First-principles data

Task: estimate the r²SCAN result for ZnRu2V [Immm, No. 71].
Answer: elastic Debye temperature 434.4 K